Calculated properties

Ce_Zn-doped Zn$_2$SnO$_4$ (P$_{4122}$) at 12.5% site fraction, 3.1×10²¹ Ce/cm³, dopants: neutral and periodic, site neighbors: 4 O, lattice: undoped r2SCAN, SOC: off by LAK on r2SCAN geometries (remark: not checked against measurements) -> share of the conduction band edge on Ce 2.8 %, spin splitting of the conduction band edge (minority minus majority) 0.023 eV